First-principles data

* AlGeP (space group Imm2): r²SCAN+rVV10 crystallographic density D_x 3.40 g/cm^3, formation energy ΔE_cp relative to the most competing phases 121 meV/atom, cohesive energy (E_coh) 4.15 eV per atom
* iron thiogallate (space group P3̄m1): r²SCAN+rVV10 crystallographic density D_x 3.85 g/cm^3, formation energy ΔE_cp relative to the most competing phases 27 meV/atom
* CdZnSe₂ (space group P4̄m2): r²SCAN+rVV10 crystallographic density D_x 5.51 g/cm^3, formation energy ΔE_cp relative to the most competing phases 14 meV/atom, cohesive energy (E_coh) 2.86 eV per atom
* Hf4N (space group C2/m): r2SCAN meta-GGA crystallographic density D_x 13.16 g/cm^3, formation energy ΔE_cp relative to the most competing phases -1 meV/atom, cohesive energy (E_coh) 6.89 eV per atom, N(E_F) 0.42 per eV per atom
* Hf7RhPd16Sn8 (space group Fm-3m): r2SCAN meta-GGA crystallographic density D_x 11.91 g/cm^3, formation energy ΔE_cp relative to the most competing phases 96 meV/atom, cohesive energy (E_coh) 5.09 eV per atom, N(E_F) 0.37 per eV per atom
* sodium cyanate (space group R3m): r2SCAN meta-GGA crystallographic density D_x 1.94 g/cm^3, formation energy ΔE_cp relative to the most competing phases 79 meV/atom, cohesive energy (E_coh) 5.12 eV per atom [experiment: density 1.937 g/cm³ (F5_1 type)]
* CeAsO3 (space group P21/c): r²SCAN+rVV10 crystallographic density D_x 6.19 g/cm^3, formation energy ΔE_cp relative to the most competing phases 39 meV/atom, cohesive energy (E_coh) 5.85 eV per atom
* AuInBi (space group R3̄m): r²SCAN+rVV10 crystallographic density D_x 11.15 g/cm^3, formation energy ΔE_cp relative to the most competing phases 38 meV/atom, cohesive energy (E_coh) 3.14 eV per atom, N(E_F) 0.34 per eV per atom
* SnGeS₂ (space group Pmc2₁): optB86b-vdW crystallographic density D_x 4.71 g/cm^3, formation energy ΔE_cp relative to the most competing phases 5 meV/atom
* La3Rh2 (space group R-3): r2SCAN meta-GGA crystallographic density D_x 7.79 g/cm^3, formation energy ΔE_cp relative to the most competing phases 18 meV/atom, cohesive energy (E_coh) 5.22 eV per atom, N(E_F) 0.65 per eV per atom
* Y₄SbS₂ (space group Cmcm): r²SCAN+rVV10 crystallographic density D_x 5.23 g/cm^3, formation energy ΔE_cp relative to the most competing phases 12 meV/atom, cohesive energy (E_coh) 5.50 eV per atom, N(E_F) 0.32 per eV per atom
* W₅N₆ (space group P6₃/mcm): r2SCAN meta-GGA crystallographic density D_x 14.36 g/cm^3, formation energy ΔE_cp relative to the most competing phases 172 meV/atom, cohesive energy (E_coh) 6.58 eV per atom, N(E_F) 0.02 per eV per atom
* Li₂CaO₂ (space group P3̄m1): r2SCAN meta-GGA crystallographic density D_x 2.74 g/cm^3, formation energy ΔE_cp relative to the most competing phases 26 meV/atom, cohesive energy (E_coh) 4.63 eV per atom
* MnAs2Se4 (space group R-3m): r²SCAN+rVV10 crystallographic density D_x 5.51 g/cm^3, formation energy ΔE_cp relative to the most competing phases 34 meV/atom, cohesive energy (E_coh) 3.24 eV per atom
* ScSnO (space group P4/nmm): r2SCAN meta-GGA crystallographic density D_x 5.68 g/cm^3, formation energy ΔE_cp relative to the most competing phases 100 meV/atom, cohesive energy (E_coh) 5.58 eV per atom, N(E_F) 0.21 per eV per atom
* La₃Pd₄Ga₇ (space group C2/m): r2SCAN meta-GGA crystallographic density D_x 8.02 g/cm^3, formation energy ΔE_cp relative to the most competing phases 61 meV/atom, cohesive energy (E_coh) 4.23 eV per atom, N(E_F) 0.45 per eV per atom
* Ta₃NbC₄ (space group Pm3̄m): r2SCAN meta-GGA crystallographic density D_x 12.74 g/cm^3, formation energy ΔE_cp relative to the most competing phases 10 meV/atom, cohesive energy (E_coh) 8.27 eV per atom, N(E_F) 0.32 per eV per atom
* NaHgAsO₄ (space group Cmcm): r2SCAN meta-GGA crystallographic density D_x 6.11 g/cm^3, formation energy ΔE_cp relative to the most competing phases 34 meV/atom, cohesive energy (E_coh) 3.55 eV per atom
* Sc2CS (space group R-3m): r2SCAN meta-GGA crystallographic density D_x 3.65 g/cm^3, formation energy ΔE_cp relative to the most competing phases -62 meV/atom, cohesive energy (E_coh) 6.20 eV per atom
* Sc₃As₂Te (space group I4/mmm): r2SCAN meta-GGA crystallographic density D_x 5.15 g/cm^3, formation energy ΔE_cp relative to the most competing phases 90 meV/atom, cohesive energy (E_coh) 4.83 eV per atom, N(E_F) 0.32 per eV per atom
* MgV₄O₈ (space group P1̄): r²SCAN+U crystallographic density D_x 4.10 g/cm^3, formation energy ΔE_cp relative to the most competing phases 101 meV/atom
* Li₄Ni₃V₃Sb₂O₁₆ (space group C2/m): r²SCAN+U crystallographic density D_x 4.75 g/cm^3, formation energy ΔE_cp relative to the most competing phases 56 meV/atom
* wurtz-stannite AgCd₂GaS₄: r2SCAN meta-GGA crystallographic density D_x 4.69 g/cm^3, formation energy ΔE_cp relative to the most competing phases -1 meV/atom, cohesive energy (E_coh) 3.18 eV per atom [experiment: density 4.7557 g/cm³ (orthorhombic, X-ray density)]
* Li₄Sr₃Ge₂N₆ (space group C2/m): r2SCAN meta-GGA crystallographic density D_x 4.46 g/cm^3, formation energy ΔE_cp relative to the most competing phases -14 meV/atom, cohesive energy (E_coh) 3.94 eV per atom
* bcc potassium metal: r2SCAN meta-GGA crystallographic density D_x 0.85 g/cm^3, cohesive energy (E_coh) 0.85 eV per atom, N(E_F) 0.723 per eV per atom [experiment: density 0.86 g/cm³ (bcc), cohesive energy 89 kJ/mol (atomization energy)]
* CaBe2Ge2-type LaNi₂As₂: r2SCAN meta-GGA crystallographic density D_x 7.93 g/cm^3, formation energy ΔE_cp relative to the most competing phases 10 meV/atom, cohesive energy (E_coh) 4.71 eV per atom, N(E_F) 0.38 per eV per atom
* LaB3O6 (space group C2/c): r²SCAN+rVV10 crystallographic density D_x 4.25 g/cm^3, formation energy ΔE_cp relative to the most competing phases 20 meV/atom, cohesive energy (E_coh) 7.04 eV per atom [experiment: density 4.219 g/cm³ (single crystal, calculated from X-ray cell)]
* AgAl8 (space group I4/mmm): r2SCAN meta-GGA crystallographic density D_x 3.70 g/cm^3, formation energy ΔE_cp relative to the most competing phases 35 meV/atom, cohesive energy (E_coh) 3.49 eV per atom, N(E_F) 0.32 per eV per atom
* CeThSi (space group I4/mmm): r²SCAN+rVV10 crystallographic density D_x 8.73 g/cm^3, formation energy ΔE_cp relative to the most competing phases -9 meV/atom, cohesive energy (E_coh) 5.75 eV per atom, N(E_F) 1.07 per eV per atom
* paramelaconite (Cu₄O₃): GGA-PBEsol crystallographic density D_x 6.12 g/cm^3, formation energy ΔE_cp relative to the most competing phases 24 meV/atom, N(E_F) 0.17 per eV per atom [experiment: density 6.04 g/cm³ (paramelaconite, tetragonal)]
* GaCrO3 (space group P21/m): r²SCAN+U+rVV10 crystallographic density D_x 5.00 g/cm^3, formation energy ΔE_cp relative to the most competing phases 94 meV/atom
* NiB2O4 (space group C2/c): r²SCAN+U crystallographic density D_x 4.46 g/cm^3, formation energy ΔE_cp relative to the most competing phases -3 meV/atom